Calculated properties

Within rev-vdW-DF2, K2PtS2 (space group Cmc2_1) is found to have a CBM effective mass of 0.74 m₀.
CaZn3SeTe3 (space group R3m) (pressurized to 2 GPa) was studied in HSE06, where its calculated direct band gap equals 2.400 eV.
Within HSE12s+SOC, MgZnSn2As4 (space group I-4) is found to have a CBM effective mass of 0.07 m₀.
Within r2SCAN, PdPt3 (space group I4/mmm) is found to have a volume of 15 Å³/atom.
Within SCAN, ordered Sc0.5Al0.5N (space group P-4m2) (+2% (001) biaxial strain, out-of-plane dimension fixed) is found to have a calculated direct band gap of 3.272 eV.
Cd3ZnSeTe3 (space group R3m) was studied in optB88-vdW (remark: doubtful: the gap is so narrow that the bands may be inverted), where its CBM effective mass equals 0.04 m₀.
Within vdW-DF3-opt2, Pd2Cu2InSn (space group I4mm) (+1.6% (110) biaxial strain, out-of-plane dimension fixed) is found to have a near-Fermi-level density of states (DOS, window half-width ≈ 0.2 eV) of 0.404 states/eV per atom.
V3GaN (space group Cmcm) was studied in PBEsol, where its volume equals 12 Å³/atom.
Within r2SCAN+rVV10, Zn2MnI6 (space group P-31m) is found to have a lowest zone-center optical phonon frequency (negative if imaginary) of 46.13 1/cm.
Within PBEsol, KAuSi2 (space group P4/mmm) (remark: without LO-TO splitting) is found to have a maximum zone-center phonon frequency (no LO-TO splitting) of 708 1/cm.
Lu2PbI2 (space group R-3m) (-1.5% biaxial strain in the (0001) plane) was studied in r2SCAN+D3(BJ), where its total energy per atom referenced to zero strain equals 3.960 meV per atom and its mean biaxial stress (tension positive) equals -1.213 GPa.
ordered In0.25Ga0.75N (space group R3m) was studied in HSE06, where its lowest zone-center optical phonon frequency (negative if imaginary) equals 78.91 1/cm.
Sr2SF2 (space group P-3m1) was studied in vdW-DF-C09, where its K0 equals 64 GPa.
As measured, unstrained KCN (Fm-3m) has a static permittivity of 6.15 (298 K, at 2 MHz). Within r2SCAN, orthorhombic KCN (space group Pmmn) ([001], [100] shear strain component = +4.5%) is found to have an εs of 4.
Within HSE06, LaCuSi2 (space group R-3m) (remark: doubtful: it includes the strain energy of another functional's geometry) is found to have a formation energy from the elements of -0.5 eV atom⁻¹.
Within HSE06, BaSrCaFeSe6 (space group F-43m) is found to have a formation energy from the elements of -1.1 eV atom⁻¹.
Within r2SCAN+SOC, TiNbC (space group I41md) (on the lattice of TiVC) is found to have a near-Fermi-level density of states (DOS, window half-width ≈ 0.4 eV) of 0.520 states/eV per atom.
TiNbCoAl5 (space group P4/mmm) was studied in BEEF-vdW, where its volume equals 15 Å³/atom.
Within PBEsol, SrRu2GeP (space group I4mm) is found to have a K0 of 96 GPa.
Within WC, ordered LaIn0.5Ga0.5O3 (space group R-3) (remark: doubtful: it includes the strain energy of another functional's geometry) is found to have a LaGaO3–LaInO3 mixing energy (R-3c endmembers as reference) of 10.08 meV per atom.
ordered In0.8Al0.2As0.6Sb0.4 (space group Imm2) was studied in PBEsol, where its formation energy from the elements equals -0.1 eV atom⁻¹.
Within HSE06, MgZn5S4Te2 (space group Cm) is found to have a calculated direct band gap of 1.984 eV.
ordered Ge2.5Sn1.5C3 (space group Cm) was studied in r2SCAN+rVV10 (remark: doubtful: it includes the strain energy of another functional's geometry), where its formation energy from the elements equals 0.7 eV atom⁻¹.
Within PET-OMAD-S (machine-learned potential), LaRhP (space group P-6m2) is found to have a stiffness matrix element C44 of 33.85 GPa, a Poisson's ratio from the Hill-averaged bulk and shear moduli of 0.402, a longitudinal sound velocity vl (polycrystalline) of 4.356 km/s, a vt (polycrystal) of 1.761 km/s and a θD^el of 218.8 K.